rev-vdW-DF2 gives substitutional Zr at a lattice site 2.3 Å below the stepped Ru(10-15) surface (remark: this method missed its lab check on pure metals) a formation energy of substitutional Zr on the Ru site (referenced to the elemental solids) of -0.82 eV and an impurity segregation energy, E(this site) − E(same site type 3.9 Å deep) of -0.21 eV. r2SCAN+rVV10//rev-vdW-DF2 predicts that the surface reaction cyclo[CH2CH2CHCHCH](ads) → CpH(ads) + H(ads) on Al/Ru-terminated RuAl(110) (remark: the same calculation in rev-vdW-DF2 missed its lab check; the slab's lower magnetic state isn't used) has an intrinsic activation energy of the surface step, from the adsorbed reactant of 0.09 eV. RPBE ΔSCF on r2SCAN+rVV10 geometries gives a Cl atom (bonded to W) of intact adsorbed WOCl4 on clean Rh(111) surface (adsorbed at a surface density of 1.01 × 10¹⁴ per cm²) (remark: not checked against measurements; partly dissociated, with a bond stretched by over 18%; at best metastable, as a reacted form is lower; a charge-transfer final state, so the main line may lie higher) a Cl 2p3/2 binding energy shift relative to Cl bonded to W in gas-phase WOCl4 (work function of the adsorbate-free surface added) of -2.85 eV. PBEsol gives an ordered alloy with nitrogen at a site fraction x = 1/8 on the phosphorus sublattice of InP (space group F-43m) (F-43m In8P7N cell, zero net charge, [111] tensile loading, transverse and shear stresses relaxed) a true tensile stress at 1% strain of 1.07 GPa, a true tensile stress at 2.5% strain of 2.69 GPa, a true tensile stress at 5% strain of 5.29 GPa, a true tensile stress at 7.5% strain of 7.72 GPa, a true tensile stress at 8.8% strain of 8.81 GPa and a true tensile stress at 10% strain of 9.78 GPa. r2SCAN ΔSCF on r2SCAN+rVV10 geometries gives a C atom (in C5H7CuO2; bonded to H and 2 C) of the adsorbed product of the step Cu(acac)2 → Cu(acac)* + acac* on bare Ir(111) (coverage 0.98 per nm²) (remark: not checked against measurements; the product may have lower forms) an initial-state C 1s binding energy shift (vs. C bound to 4 H in gaseous CH4, work function of the adsorbate-free surface added) of 1.58 eV. r2SCAN+rVV10 gives Al-substituted Zn0.67Mg0.33O in the rocksalt structure (cation-site occupancy: 4.17% Al, 2.08% compensating vacancies) (zero external stress, random alloy modelled by one Zn29Mg16Al2O48 SQS) an effective coordination number around O of 5.8 and a d_mean(O), bond length of 2.101 Å. LAK with a full core hole on r2SCAN geometries predicts that an O atom (neighbours Ga at 1.84 Å (which has 4 O), Ga at 1.86 Å (4 O), In at 2.27 Å (5 O)) in amorphous indium gallium zinc oxide with an atomic ratio of In:Ga:Zn = 2:2:1 (pristine structure from quench run 6, 1 eV line broadening, absolute energy scale set by the measured peak of ZnO) (remark: not checked against measurements; a learned potential made the glass) has a peak absorption cross section at the oxygen K edge (1st peak out of 4) of 1.00 Mb, a σ_abs at O K-edge peak 2 of 4 of 0.83 Mb, an O K-edge XANES peak cross-section (peak 3 of 4) of 0.56 Mb and an O K-edge XAS intensity at the top of peak 4 of 4 (as a cross section) of 0.39 Mb. HISS gives a Ga vacancy near the Al2O3/In0.5Ga0.5As(110) interface (site 1.0 Å inside In0.5Ga0.5As from interface 1, where the upper (110) face of In0.5Ga0.5As meets Al2O3, with 3 As and 1 O nearest neighbours) (remark: one site in one model; one charge is only metastable; includes a wider rearrangement of the stack; the carrier is trapped on other atoms nearby; the same calculation in HSE06 missed its lab check) a trap energy E_T − E_V for the -2/-3 transition, with respect to the In0.5Ga0.5As valence band of 1.09 eV. r2SCAN predicts that an In atom (bonded to 5 O; to 6 O without the defect; 2.17 Å from the defect) at an O vacancy holding one H (charge +1; as H on metal; the missing O was bonded to 3 In; nearest metals In at 2.1 Å, In at 2.2 Å, In at 2.3 Å, In at 3.1 Å and In at 3.2 Å) in amorphous In2O3 (a-In2O3) (remark: such values missed their lab check, which had only other elements; a learned potential made the glass) has an indium-115 quadrupolar coupling C_Q of -239 MHz and an EFG asymmetry parameter η of 0.39. r2SCAN gives a vacancy–Si defect pair (V_O–Si_Y) in C-type O3Y2 (charge -3, C1 symmetry, atom: the defect's Si, with 1 O and 4 Y as neighbours) an on-site force constant along the stiffest axis (all other atoms fixed) of 19.7 eV/Å², an on-site IFC (intermediate axis, other atoms fixed) of 5.43 eV/Å² and a minimum principal value of the onsite force-constant tensor Φ_ii (all other atoms clamped) of 4.16 eV/Å². HSE06 on r2SCAN geometries predicts that a Zn atom (neighbours O at 1.97, 1.99, 2.01 and 2.13 Å; nearest metal Zn at 2.85 Å; 2.23 Å from the defect) at interstitial H (charge +1; as a hydroxyl; nearest metals Zn at 2.2 Å, In at 2.6 Å, In at 2.7 Å, In at 2.7 Å and In at 2.9 Å) in a-InZnO (In:Zn = 1:1) (remark: such values missed their lab check; a learned potential made the glass) has a ⁶⁷Zn NMR quadrupolar coupling parameter C_Q of 10.5 MHz and an EFG asymmetry parameter η of 0.67. HISS predicts that a Mg substitutional on Ge (Mg_Ge) in hexagonal GeO2 (net spin moment: 4 μB for charge +2, 3 μB for charge +1, metastable defect configuration for charge +1) (remark: it has rearranged away from the named sites; the same atoms are lower as another defect; the spin is unsure; a real capture probably passes through an excited state; such barriers missed their lab check, and real ones can be far lower) has a classical hole capture barrier at charge +1 from the configuration coordinate diagram of 0.01 eV and a Marcus barrier for hole capture in charge state +1 of 0.00 eV. r2SCAN with semicore states gives a-InGaO (In:Ga = 2:1) (no defects introduced) (remark: such values missed their lab check, which had only other elements; a learned potential made the glass) a per-sample mean magnitude of the ¹¹⁵In nuclear quadrupole coupling constant C_Q, averaged across 8 quenched samples of 220 MHz, an average absolute indium-115 quadrupole coupling constant C_Q (smallest of 8 quenched samples) of 208 MHz, a mean absolute C_Q(¹¹⁵In), max. of 8 quenched samples of 234 MHz and a 1σ inter-sample scatter of the mean ¹¹⁵In NQCC magnitude, C_Q, over 8 quenched models of 10 MHz. HSE06 gives a Zr–Li defect pair (Zr_Ga–Li_Ga) in monoclinic Ga2O3 (charge 0, spin 1/2, on the Ga site with 4 O at a mean 1.84 Å and the Ga site with 6 O at a mean 2.00 Å, about C1 symmetry, nucleus: Ga with 4 O at 1.83 to 1.86 Å, 3.28 Å from the atom with the most spin) (remark: the sign means little, as η is near 1) a C_Q(⁶⁹Ga) of 16.2 MHz and an EFG asymmetry parameter η of 0.90. r2SCAN predicts that H_i at the NiSi2(111)/3C-SiC(111) CSL interface (both surfaces Si-terminated) (most stable interstitial site that displaces no host atom, one solute atom per 1.13 nm², matched at 9:13 surface cells, rotated by 13.9°, SiC strained by 2.9% and 2.9%) (remark: not checked against measurements; an idealized interface, with no sites tried inside the SiC) has a segregation energy referenced to an interstitial site in bulk NiSi2 (negative values favor segregation) of -1.31 eV. r2SCAN+rVV10 predicts that initially clean Si(111)-(2×2) adatom–rest-atom surface after adsorption of 3.9 F atoms per nm² (surface area of 1.53 nm² per cell) has a n_bb,broken per simulation cell of 0.